{"compound": "MgO", "space_group": "Fm-3m", "system": "in shear on (111) along [11-2], other stresses relaxed", "method": "DFT (r2SCAN)", "bond distance r_Mg–O (bond with the largest elongation, shear strain 0%) [Å]": 2.098, "bond distance r_Mg–O (bond with the largest elongation, shear strain 1.4%) [Å]": 2.105, "bond distance r_Mg–O (bond with the largest elongation, shear strain 3.5%) [Å]": 2.118, "bond distance r_Mg–O (bond with the largest elongation, shear strain 7%) [Å]": 2.141, "bond distance r_Mg–O (bond with the largest elongation, shear strain 10.5%) [Å]": 2.166, "bond distance r_Mg–O (bond with the largest elongation, shear strain 14%) [Å]": 2.194}